r²SCAN run on Zr5Cr [Cmmm] (remark: without LO-TO splitting) finished: maximum zone-center phonon frequency (no LO-TO splitting) = 196 cm-1
GGA-PBEsol run on YSbO₃ [R3m, No. 160] (remark: without LO-TO splitting) finished: maximum zone-center phonon frequency (no LO-TO splitting) = 663 cm-1